DFT results

Compound, Space group, Case, Functional, Remark, Result
C2F6 on clean Cu(111), -, "non-dissociative adsorption, θ = 1.14 nm⁻²", r2SCAN+rVV10, -, "E_def,surf 0.00 eV; energy cost of distorting the adsorbate from its free geometry to its adsorbed geometry 0.00 eV; interaction energy of the strained adsorbate and surface in the distortion/interaction analysis -0.27 eV; change in nonlocal dispersion energy on adsorption -0.22 eV"
gaseous PtO3, -, name: platinum trioxide, ωB97X-D3(BJ), -, harmonic wave number ν̃ of vibration 1 of 6 in order of increasing energy 265 1/cm; harmonic wave number ν̃ of vibration 2 of 6 in order of increasing energy 273 1/cm; harmonic wave number ν̃ of vibration 3 of 6 in order of increasing energy 275 1/cm; harmonic wave number ν̃ of vibration 4 of 6 in order of increasing energy 869 1/cm; harmonic wave number ν̃ of vibration 5 of 6 in order of increasing energy 870 1/cm; harmonic wave number ν̃ of vibration 6 of 6 in order of increasing energy 971 1/cm
pristine TiN(100), -, "reaction [C6H6N]* + Ru(C6H6)(chd) → [C6H6N]Ru(C6H6)* + chd (Ru(C6H6)(chd) = (benzene)(1,3-cyclohexadiene)ruthenium) at a full inhibitor layer of aniline (bound by aniline → C6H6N* + ½ H2; 4.5 per nm²), less one molecule per cell,, 1.78 nm² supercell", r2SCAN+rVV10, not checked against measurements; an unconfirmed saddle; its electronic state is in doubt, transition-state energy relative to the separated reactants 1.74 eV; surface reaction barrier starting from the adsorbed state 2.41 eV
gaseous BiCl3, -, name: bismuth trichloride, ωB97M-V//ωB97X-D3(BJ), -, chlorine 3p content of the orbital vacated by vertical electron removal 73 %; bismuth 6p content of the orbital vacated by vertical electron removal 13 %; bismuth 6s content of the orbital vacated by vertical electron removal 12 %; root-mean-square (RMS) radius of the orbital from which the electron is removed in vertical ionization 2.3 angstrom
gas-phase ion-pair dissociation e⁻ + SiFClI → SiFCl⁺ + I⁻ + e⁻, -, -, CCSD(T)//ωB97X-D3(BJ), not checked against measurements, thermodynamic threshold energy at 0 K 8.37 eV
elemental rhodium, No. 225, "freestanding 0.66 nm thick membrane with (111) surface orientation, made, 3 layers of atoms, upper face decorated with ordered nitrogen adatoms at an areal density of 8 nm⁻²", PBEsol on rescaled r2SCAN geometries, this method missed its lab check on elements' work functions, average work function of the top and bottom surfaces 5.65 eV
MoO2Br2 + H2O2 → MoO2(OOH)Br + HBr (gas-phase protonolysis), -, -, transition-state theory with Eckart tunneling on ωB97M-V//ωB97X-D3(BJ), this method missed its lab check on rates, log10 of the high-pressure-limit rate constant (cm³ molecule⁻¹ s⁻¹) at 100 °C -21.0; log10 of the high-pressure-limit rate constant (cm³ molecule⁻¹ s⁻¹) at 200 °C -19.7; log10 of the high-pressure-limit rate constant (cm³ molecule⁻¹ s⁻¹) at 300 °C -18.8; log10 of the high-pressure-limit rate constant (cm³ molecule⁻¹ s⁻¹) at 400 °C -18.2
free pair of neutral sodium and technetium atoms, -, "lowest electronic state found, classical scattering, repulsive part of the potential, vs. center-of-mass energy", scalar-relativistic LDA, not checked against measurements, momentum-transfer cross section at 100 eV 3.36 Å²; momentum-transfer cross section at 300 eV 1.92 Å²; momentum-transfer cross section at 1000 eV 0.955 Å²; momentum-transfer cross section at 3000 eV 0.451 Å²
"Al-doped polar orthorhombic (Pca2_1) Hf0.5Zr0.5O2 with Al on 6.25% of cation sites, compensating vacancies on 1.56% and uncompensated vacancies on 3.12% of the O sites", -, "zero stress, single Hf15Zr15Al2O61 SQS cell, homogeneous polarization switching with polar and spacer layers interchanged", DFT-PBEsol, not checked against measurements; an electronic state is unsure, total energy change on polarization reversal with the dopant configuration frozen 47.8 meV per formula unit; spontaneous polarization Ps (half the switched charge along c) 46.9 μC/cm²
amorphous oxide with a metal composition of In:Ga:Zn = 2:1:3, -, "Zn atom (bonded to 4 O at 1.96 to 1.98 Å), defect-free, melt-quenched sample 1", LAK on r2SCAN geometries, such values missed their lab check; a learned potential made the glass, electric quadrupole interaction constant C_Q(⁶⁷Zn) 33.9 MHz
NH3* → NH2* + H* on Mo(321), -, -, harmonic transition-state theory on rev-vdW-DF2, this method missed its lab check on barriers, log₁₀ of the forward rate constant kf (s⁻¹) at 200 °C 6.8; log₁₀ of the forward rate constant kf (s⁻¹) at 300 °C 7.7; log₁₀ of the forward rate constant kf (s⁻¹) at 400 °C 8.4; base-10 logarithm of the per-site reverse rate constant in s⁻¹ at 300 °C and unit coverages -3.9; common logarithm of the reaction probability per molecule striking the surface from the gas at 300 °C 0.0
HF on an a-SiO2 slab with surface densities of 2.1 trimethylsiloxy and 2.1 OH per nm², -, "non-dissociative adsorption, θ = 0.69 nm⁻²", ωB97M-V//r2SCAN+rVV10, "not checked against measurements; distant slab atoms move, so it may depend on the cell's size; one small patch, and a learned potential made the glass; the surface is metastable, as it has a lower form", adsorbate binding energy Eb (more negative = stronger binding) -0.53 eV
interstitial hydrogen in the subsurface region of stepped Ru(10-15), -, "H: 1.0 at./nm², strongest-binding site ≤ 2.15 Å deep", RPBE on rescaled rev-vdW-DF2 geometries, the same calculation in rev-vdW-DF2 missed its lab check on pure metals, absorption energy per H atom with respect to H2 gas (negative when exothermic) 0.45 eV; relative energy vs. surface H 0.98 eV
"intermediate of the Ga(OH)2(H2O)-NHGa(OH)2(H2O) + Cl⁻ reaction (Ga–N cleavage, aqueous, GaN cluster model)", -, "3 further explicit waters, etchant at 1 mol/L, a path on which the metal first binds the new group; at this point: with the bond whole and a new group other than water on the metal", ωB97M-V/SMD//B3LYP-D4, -, Wiberg bond order (WBO) of the gallium–nitrogen bond to the leaving group 0.52; partial charge on the central Ga from IAO population analysis 1.19 e; q_IAO(leaving N) -0.96 e; WBI of the newly formed Ga–Cl bond 0.80
a shorted capacitor of polar (Pca21) ZrO2 (001) between NiO2-ended LaNiO3(001) electrodes, -, "8 cation planes thick, cubic perovskite LaNiO3 strained to fit the film, abrupt single-domain model, polarization counted from cubic fluorite, planes counted from the interface that the polarization points away from", r2SCAN+rVV10, not checked against measurements; the electrode is strained by up to 5.7%; an electrode reconstructed, out-of-plane polar cation–anion displacement δz in cation plane 2 0.23 angstrom; out-of-plane polar cation–anion displacement δz in cation plane 3 0.27 angstrom; out-of-plane polar cation–anion displacement δz in cation plane 4 0.28 angstrom; out-of-plane polar cation–anion displacement δz in cation plane 5 0.28 angstrom; out-of-plane polar cation–anion displacement δz in cation plane 6 0.29 angstrom; out-of-plane polar cation–anion displacement δz in cation plane 7 0.31 angstrom
the gas-phase reaction TaF4(OiPr) → TaF4(OH) + propene, -, -, r2SCAN-D4//PBE0-D3(BJ), not checked against measurements, "heat of reaction at 298 K (ΔH, negative if exothermic) 82.5 kJ mol⁻¹"